DFT results

C15 HfW2 in Fd-3m, +3% uniaxial strain along [111] by vdW-DF-cx → near-Fermi-level density of states (DOS, window half-width ≈ 0.2 eV) 0.434 states/eV per atom
CoPt4Ni3 in P4mm by PBE → near-Fermi-level density of states (DOS, window half-width ≈ 0.2 eV) 1.367 states/eV per atom, near-EF spin polarization -56.93 %, largest on-site spin moment 1.924 μB
LaIn3Si2 in P6/mmm by PBEsol → near-Fermi-level density of states (DOS, window half-width ≈ 0.2 eV) 0.572 states/eV per atom
PtNiGeSi in Pm by WC → near-Fermi-level density of states (DOS, window half-width ≈ 0.2 eV) 0.260 states/eV per atom